transition-state theory on HSE06-D3(BJ)//r2SCAN+rVV10 gives bis(ethylbenzene)molybdenum adsorbed on clean amorphous HfO<sub>2</sub> (1.19 nm² cell) (remark: not checked against measurements; crowded by its periodic images; one patch of a glass that a learned potential made) an Arrhenius E<sub>a</sub> for molecular desorption at 250 °C of 1.77 eV, a base-10 logarithm of the rate constant for desorption of the intact molecule in s⁻¹ at 150 °C of -2.3, a base-10 logarithm of the rate constant for desorption of the intact molecule in s⁻¹ at 250 °C of 1.7, a base-10 logarithm of the rate constant for desorption of the intact molecule in s⁻¹ at 350 °C of 4.5 and a base-10 logarithm of the rate constant for desorption of the intact molecule in s⁻¹ at 450 °C of 6.4.
RPBE//r2SCAN+rVV10 gives the reaction C8H17S* + H2 → OctSH + H* at a full inhibitor layer of 1-octanethiol (bound by OctSH → C8H17S* + ½ H2; 5.7 per nm²) on pristine Ru(0001) (1.57 nm² cell) (remark: r2SCAN+rVV10 missed its lab check on layers' densities and losses; a lower path may exist) an E<sub>TS</sub> − E(separated reactants) of 1.19 eV and a largest on-path barrier, referenced to a local minimum along the path of 1.29 eV.
transition-state theory on optB88-vdW//r2SCAN+rVV10 predicts that the reaction [C8H17O3P]H* + Hf(NMe2)4 → [C8H17O3P]Hf(NMe2)3* + HNMe2 (Hf(NMe2)4 = tetrakis(dimethylamido)hafnium) at a full inhibitor layer of octylphosphonic acid (bound by OctPO3H2 + NH2* → PC8H18O3* + NH3; 4.3 per nm²), less one molecule per cell, on a-Si<sub>3</sub>N<sub>4</sub> surface bearing 4.3 NH<sub>2</sub> groups and 4.3 NH groups per nm² (1.16 nm² cell, gas at 10 Pa) (remark: not checked against measurements; from a constrained structure, not a true saddle; its edge-sharing tetrahedra may be unusually reactive; one patch of a glass that a learned potential made; the reference layer relaxed to a lower form; the slab has a lower form; with estimated vibrations) has a base-10 logarithm of the per-site net rate in s⁻¹ at 150 °C, assuming no competing reactions of -10.3, a base-10 logarithm of the per-site net rate in s⁻¹ at 250 °C, assuming no competing reactions of -9.6 and a base-10 logarithm of the per-site net rate in s⁻¹ at 350 °C, assuming no competing reactions of -9.1.
r2SCAN+rVV10 predicts that tetrakis(dimethylamido)hafnium adsorbed on a full inhibitor layer of diethyl disulfide (bound by Et2S2 → 2 C2H5S*; 2.7 per nm²), less one molecule per cell, on pristine W(110) (1.48 nm² cell) has a nearest-neighbour distance from the molecule's H to surface W of 2.95 Å, a height of the precursor's Hf relative to the undisturbed layer's topmost non-H atom of 2.0 Å and a net Bader charge of the adsorbed molecule of -0.04 e.
transition-state theory on rev-vdW-DF2//r2SCAN+rVV10 gives (cyclopentadienyl)tris(dimethylamido)hafnium adsorbed on a full inhibitor layer of (dimethylamino)dimethyl(octyl)silane (bound by SiMe2(nOct)(NMe2) + H* → SiC10H23* + C2H7N; 2.8 per nm²), less one molecule per cell, on amorphous SiO2 with 4.1 OH per nm² (1.45 nm² cell, gas at 10 Pa) (remark: not checked against measurements; a better pose may have been missed; one patch of a glass that a learned potential made; the reference layer relaxed to a lower form; the slab has a lower form; with estimated vibrations) a log₁₀ of the equilibrium fractional surface coverage of the undissociated molecule at 250 °C, reactions excluded of -8.7.
ωB97M-V//r2SCAN+rVV10 predicts that the reaction O-H* + Hf(NMe2)4 → O-Hf(NMe2)3* + HNMe2 (Hf(NMe2)4 = tetrakis(dimethylamido)hafnium) on Si<sub>0.5</sub>Ge<sub>0.5</sub>(100) with OH on each dimer's Si and H on its Ge, on alternate sides of the row (1.22 nm² cell) (remark: not checked against measurements; one random arrangement of the alloy) has an E(adsorbed products) − E(separated reactants) of -2.45 eV, a ΔE<sub>rxn</sub> (separated reactants → separated products) of -1.56 eV and a by-product desorption energy of 0.89 eV.
r2SCAN+rVV10 predicts that the reaction C4H3S* + H2O → thiophene + OH* at a full inhibitor layer of thiophene (bound by thiophene → C4H3S* + ½ H2; 4.7 per nm²) on pristine Cu(111) (1.48 nm² cell) (remark: this method missed its lab check on layers' densities and losses; the reference surface relaxed to a lower form; the surface rearranged as it relaxed) has an E(adsorbed products) − E(separated reactants) of -0.78 eV, a ΔE<sub>rxn</sub> (separated reactants → separated products) of -0.14 eV and a by-product desorption energy of 0.64 eV.
transition-state theory on rev-vdW-DF2//r2SCAN+rVV10 predicts that tricarbonyl(trimethylenemethane)ruthenium adsorbed on a full inhibitor layer of methanesulfonic acid (bound by MeSO3H → CH3SO3* + ½ H2; 5.6 per nm²) on bare TiN(100) surface (1.78 nm² cell, gas at 10 Pa) (remark: not checked against measurements; its electronic state is in doubt; with estimated vibrations) has a log₁₀ of the equilibrium fractional surface coverage of the undissociated molecule at 250 °C, reactions excluded of -11.3.
transition-state theory on HSE06-D3(BJ)//r2SCAN+rVV10 gives the reaction Ru(cymene)(chd·H)* + H2 → RuH(cymene)* + chd·H2 on Ru(cymene)(chd)-dosed a-TiO<sub>2</sub>, 4.1 OH/nm², i.e. O-H* + Ru(cymene)(chd) → O-Ru(cymene)(chd·H)* (1.46 nm² cell, gas at 10 Pa) (remark: not checked against measurements; one patch of a glass that a learned potential made) an E<sub>A</sub> (Arrhenius) for volatile product desorption at 250 °C of 0.91 eV and a 250 °C desorption rate constant of the gaseous product, as log10(k/s⁻¹) of 8.3.
transition-state theory on optB88-vdW//r2SCAN+rVV10 predicts that the reaction [C4H9O3P]H* + MoF6 → [C4H9O3P]MoF5* + HF at a full inhibitor layer of butylphosphonic acid (bound by BuPO3H2 → PC4H10O3* + ½ H2; 5.9 per nm²) on pristine Mo(110) (1.54 nm² cell, gas at 10 Pa) (remark: not checked against measurements; each molecule is taken to wait as the bound ion; from a constrained structure, not a true saddle; its electronic state is in doubt; the adsorbed precursor is ionized, so this holds only at about one per cell; the final products' energy is unknown; with estimated vibrations) has a base-10 logarithm of the per-site net rate in s⁻¹ at 250 °C, assuming no competing reactions of -33.5, a base-10 logarithm of the per-site net rate in s⁻¹ at 400 °C, assuming no competing reactions of -24.6 and a base-10 logarithm of the per-site net rate in s⁻¹ at 550 °C, assuming no competing reactions of -19.9.
transition-state theory on optB88-vdW//r2SCAN+rVV10 gives the reaction Mo(cht)(CO)3 → C10H7MoO3* + H* (by C-H scission, on the surface's metal atoms; Mo(cht)(CO)3 = tricarbonyl(cycloheptatriene)molybdenum) on bare cubic TaN(100), distorted (1.54 nm² cell, gas at 10 Pa) (remark: r2SCAN+rVV10 missed its lab check on sticking probabilities; a structure isn't fully relaxed; its electronic state is in doubt; the ideal slab's distortion is peculiar to this cell) a log10 of the rate constant of the reverse reaction in s⁻¹ at 250 °C of 3.6 and a log10 of the reaction probability at 250 °C of 0.0.